Calculated properties

Task: estimate the HSE06 result for CaTi<sub>2</sub>O<sub>4</sub> (Cmcm, No. 63).
Answer: E<sub>f</sub> -3.14 eV per atom

Task: estimate the r²SCAN result for orthorhombic perovskite calcium iridate.
Answer: E<sub>f</sub> -1.86 eV per atom

Task: estimate the r2SCAN+rVV10 result for GeSiN2S (C2).
Answer: calculated bandgap energy 2.26 eV

Q: What does r2SCAN+rVV10 give for Y<sub>3</sub>Nb<sub>5</sub>S<sub>13</sub> (C2/m, No. 12) (spin-unpolarized)?
A: The calculated bandgap energy is 0.00 eV.